Si3Ge (P-4m2) with As on 2.08% of the Si sites (7.5×10²⁰ cm⁻³), ordered alloy, periodic array of neutral dopants, site beside 2 Si and 2 Ge, at the undoped r2SCAN lattice, site symmetry mm2, no spin-orbit coupling
functional: TASK on r2SCAN geometries
remark: the same calculation in HSE06 missed its lab check; another form is close in energy, and other methods may prefer it; the sampled k-points may miss some valleys
Fermi level position with respect to the valence band edge (EF − Ev): 1.182 eV
electron effective mass from the plasma frequency: 0.444 m0
plasma energy Ep without background dielectric screening: 1.53 eV

bare Mo(110), S atom (bonded to 2 C, and to Mo of the surface) of intact adsorbed thiophene, coverage 0.89 per nm²
functional: r2SCAN ΔSCF on r2SCAN+rVV10 geometries
remark: its lab check passed, but had no case like this; at best metastable, as a reacted form is lower
binding energy Eb of the sulfur 2p3/2 level with respect to the Fermi energy after calibration to one experimental line: 163.18 eV

4H-SiC, silver interstitial defect (Ag_i)
functional: r2SCAN
remark: the spin is unsure; a lower state may be missing
unpaired-spin count for q = +2: 1
unpaired-spin count for q = +1: 0.0
Ag local moment for q = +2 (PAW sphere): 0.13 μ_B

Rh(111) (clean surface), O atom (bonded to Ru) of intact adsorbed RuO4, coverage 1.01 per nm²
functional: r2SCAN ΔSCF on r2SCAN+rVV10 geometries
remark: not checked against measurements; partly dissociated, with a bond stretched by over 18%; at best metastable, as a reacted form is lower
O 1s XPS chemical shift referenced to O bonded to Ru in the free RuO4 molecule after addition of the adsorbate-free surface's work function: -4.69 eV
initial-state O 1s chemical shift referenced to Ru-bonded O in the free RuO4 molecule, after adding the surface's pre-adsorption work function: -0.94 eV
O 1s core-level shift minus its initial-state part, both relative to O bonded to Ru in gas-phase RuO4 and with the adsorbate-free surface work function added: -3.75 eV

In2O3 in the amorphous state, O atom (bonded to 3 In; 3.07 Å from the defect) (the higher in shift of 2 such) at an O vacancy holding one H (charge +1; as H on metal; the missing O was bonded to 4 In; nearest metals In at 1.9 Å, In at 2.2 Å, In at 2.3 Å, In at 2.5 Å and In at 3.7 Å)
functional: r2SCAN
remark: not checked against measurements; a learned potential made the glass; without the cell's charged background, about 0.2 eV higher per unit of positive charge; with the core hole its sign may differ
initial-state ΔBE(O 1s) vs. the O mean in the defect-free film: 0.11 eV
O 1s binding energy shift in the initial-state approximation, relative to the same atom without the defect: 0.12 eV

the aqueous cleavage of the Si-N bond of Si(OH)3-NHCH3 (a cluster model of SiCN) by acid hydrolysis with H3O⁺, 3 further explicit waters, etchant at 1 mol/L, an alternative to the lowest path found, associative path
functional: r2SCAN-D4/SMD//B3LYP-D4
remark: this method missed its lab check; ωB97M-V's Si-N barriers are far below those from measured etch rates
Gibbs free energy barrier at 25 °C (largest rise from the reactants or any preceding minimum): 34.5 kJ mol⁻¹

gas-phase dissociative ionization e⁻ + SiCl2(OSiMe3) → SiCl2⁺ + OSiMe3 + 2 e⁻
functional: r2SCAN-D4//ωB97X-D3(BJ)
remark: not checked against measurements
Eth (thermochemical, 0 K): 13.30 eV

proton bound to O at the 180° domain wall on (11-20) in R3c LiTaO3, the Y wall, charge +1, defect at (0.25, 0.625, 0.875) of the non-polar parent's rhombohedral cell, one defect per 81 Å² of wall
functional: r2SCAN+rVV10
remark: not checked against measurements; uncorrected for its images' field, which can attract the wall
magnitude of ΔE between the domains on either side of the wall: 0.007 eV

β-Si3N4(0001) surface with 6.0 NH2/nm² and 6.0 NH/nm², reaction N-H* + SiH2(NEt2)2 → N-SiH2(NEt2)* + HNEt2 (first ligand exchange), 1.50 nm² cell
functional: ωB97M-V//r2SCAN+rVV10
remark: r2SCAN+rVV10 missed its lab check on barriers
activation barrier relative to the adsorbed state: 1.36 eV
saddle-point energy relative to the separated reactants: 0.65 eV
backward barrier from the adsorbed products: 1.49 eV
Ea,overall incl. desorption (largest energy increase from any state to a later one): 1.36 eV

clean NiSi(010) surface (indexed in Pnma with b as the shortest axis), F atom (bonded to Si of the surface) of adsorbed atomic F, coverage 0.89 per nm²
functional: r2SCAN on r2SCAN+rVV10 geometries
remark: the thin slab distorts; the surface is metastable, as it has a lower form
ground-state partial charge on F from Bader analysis: -0.87 e
Bader charge on F in the core-hole state, including the charge of the hole: -0.08 e
Bader electron gain ΔN of the adsorbate in response to core ionization (overestimates the transferred charge): 0.21

c-BN, arsenic on the nitrogen site (AsN)
functional: DD-RSH-CAM
emission linewidth at room temperature for electron capture by the +1 charge state: 0.75 eV

Ga-doped monoclinic Hf0.5Zr0.5O2 (P21/c) with Ga on 6.25% of cation sites and charge-compensating vacancies on 1.56% of O sites, clamped to the polar phase's (001) plane at -3% biaxial strain, in its own lowest orientation, one quasi-random Hf15Zr15Ga2O63 cell
functional: r2SCAN+rVV10
mass density ρ: 8.125 g cm⁻³
effective polar optical phonon frequency: 364 1/cm